Calculations on SrMgAg₂In₂ (space group P-3m1, trigonal) with DFT (PBEsol) yield a calculated electronic band gap of 0.0 eV.

With hybrid DFT (HSE06), we obtain for a (001)-oriented surface of ZrCuGe (space group Pnma, orthorhombic) (3.7 Å thick film) a calculated electronic band gap of 0.0 eV.

Calculations on a (0001) thin film of Sc₃Zr (thickness ≈ 8 Å, Hf substituted for the outermost Sc) with WC yield a calculated electronic band gap of 0.0 eV.

Calculations on a (110)-oriented surface of Ag₈In₃ (space group C2/m, monoclinic) (11.2 Å thick film) with HISS yield a calculated electronic band gap of 0.0 eV.

With DFT (PBEsol), we obtain for a (11-20)-oriented surface of Ti₂Cr₂CN₃ (space group R-3m, rhombohedral) (4.4 Å thick film) a calculated electronic band gap of 0.0 eV.

Calculations on a (111)-oriented surface of alpha′-Ag₃In (7.2 Å thick film) with hybrid DFT (HSE06) yield a calculated electronic band gap of 0.0 eV.

With HSEsol, we obtain for a (10-10)-oriented surface of Y₄PdZn₂Al (space group R-3m, rhombohedral) (5.7 Å thick film) a calculated electronic band gap of 0.0 eV.

With hybrid DFT (HSE06), we obtain for AmP (space group Fm-3m, cubic) a calculated electronic band gap of 0.0 eV.